[r2SCAN] rhombohedral Ti3Ta3Sb2 (space group R32, #155): plasma frequency ωp = 3.48 eV, square root of the mean-square Fermi velocity = 2.79 ×10⁵ m/s, product of resistivity and mean free path = 12.1 ×10⁻¹⁶ Ω m², minimum unscreened plasma frequency = 3.45 eV, maximum plasma frequency = 3.55 eV, ρλ product along the best axis = 11.6 ×10⁻¹⁶ Ω m²
[r2SCAN] monoclinic Cr7Se8 (space group C2/m, #12): plasma frequency ωp = 1.84 eV, square root of the mean-square Fermi velocity = 2.63 ×10⁵ m/s, product of resistivity and mean free path = 42.8 ×10⁻¹⁶ Ω m², minimum unscreened plasma frequency = 1.62 eV, maximum plasma frequency = 2.13 eV, ρλ product along the best axis = 32.9 ×10⁻¹⁶ Ω m²
[r2SCAN] tetragonal VCoIr6 (space group P4/mmm, #123): plasma frequency ωp = 4.15 eV, square root of the mean-square Fermi velocity = 3.33 ×10⁵ m/s, product of resistivity and mean free path = 11.1 ×10⁻¹⁶ Ω m², minimum unscreened plasma frequency = 3.96 eV, maximum plasma frequency = 4.50 eV, ρλ product along the best axis = 8.95 ×10⁻¹⁶ Ω m²
[r2SCAN] monoclinic Ag2ZnGa5 (space group C2/m, #12): plasma frequency ωp = 7.99 eV, square root of the mean-square Fermi velocity = 11.7 ×10⁵ m/s, product of resistivity and mean free path = 9.58 ×10⁻¹⁶ Ω m², minimum unscreened plasma frequency = 7.44 eV, maximum plasma frequency = 8.61 eV, ρλ product along the best axis = 8.39 ×10⁻¹⁶ Ω m²
[r2SCAN] tetragonal YFeSi3 (space group I4mm, #107): plasma frequency ωp = 3.67 eV, square root of the mean-square Fermi velocity = 4.63 ×10⁵ m/s, product of resistivity and mean free path = 17.4 ×10⁻¹⁶ Ω m², minimum unscreened plasma frequency = 3.32 eV, maximum plasma frequency = 4.29 eV, ρλ product along the best axis = 12.6 ×10⁻¹⁶ Ω m²
[r2SCAN] GaHfS (space group P4/nmm): plasma frequency ωp = 4.88 eV, square root of the mean-square Fermi velocity = 6.31 ×10⁵ m/s, product of resistivity and mean free path = 17.2 ×10⁻¹⁶ Ω m², minimum unscreened plasma frequency = 1.41 eV, maximum plasma frequency = 5.89 eV, ρλ product along the best axis = 12.2 ×10⁻¹⁶ Ω m²
[r2SCAN] orthorhombic Ti2Cu3Ga3 (space group Pmmm, #47): plasma frequency ωp = 3.77 eV, square root of the mean-square Fermi velocity = 3.58 ×10⁵ m/s, product of resistivity and mean free path = 13.4 ×10⁻¹⁶ Ω m², minimum unscreened plasma frequency = 3.55 eV, maximum plasma frequency = 4.03 eV, ρλ product along the best axis = 12.3 ×10⁻¹⁶ Ω m²
[r2SCAN] rhombohedral ScNi12B6 (space group R-3m, #166): plasma frequency ωp = 3.23 eV, square root of the mean-square Fermi velocity = 2.86 ×10⁵ m/s, product of resistivity and mean free path = 14.2 ×10⁻¹⁶ Ω m², minimum unscreened plasma frequency = 3.14 eV, maximum plasma frequency = 3.39 eV, ρλ product along the best axis = 12.6 ×10⁻¹⁶ Ω m²
[r2SCAN] hexagonal Hf6CoGe2 (space group P-62m, #189): plasma frequency ωp = 3.55 eV, square root of the mean-square Fermi velocity = 3.21 ×10⁵ m/s, product of resistivity and mean free path = 13.0 ×10⁻¹⁶ Ω m², minimum unscreened plasma frequency = 2.29 eV, maximum plasma frequency = 5.22 eV, ρλ product along the best axis = 6.18 ×10⁻¹⁶ Ω m²
[r2SCAN] orthorhombic La3Mg4Ge4 (space group Immm, #71): plasma frequency ωp = 2.48 eV, square root of the mean-square Fermi velocity = 4.52 ×10⁵ m/s, product of resistivity and mean free path = 40.0 ×10⁻¹⁶ Ω m², minimum unscreened plasma frequency = 1.32 eV, maximum plasma frequency = 2.92 eV, ρλ product along the best axis = 28.9 ×10⁻¹⁶ Ω m²
[r2SCAN] monoclinic Sc2Pt3In2 (space group C2/m, #12): plasma frequency ωp = 3.47 eV, square root of the mean-square Fermi velocity = 4.41 ×10⁵ m/s, product of resistivity and mean free path = 19.1 ×10⁻¹⁶ Ω m², minimum unscreened plasma frequency = 2.22 eV, maximum plasma frequency = 4.16 eV, ρλ product along the best axis = 13.8 ×10⁻¹⁶ Ω m²
[r²SCAN+rVV10] tetragonal Y3Bi2As (space group I4/mmm, #139): plasma frequency ωp = 1.82 eV, square root of the mean-square Fermi velocity = 5.73 ×10⁵ m/s, product of resistivity and mean free path = 87.9 ×10⁻¹⁶ Ω m², minimum unscreened plasma frequency = 1.77 eV, maximum plasma frequency = 1.90 eV, ρλ product along the best axis = 79.2 ×10⁻¹⁶ Ω m²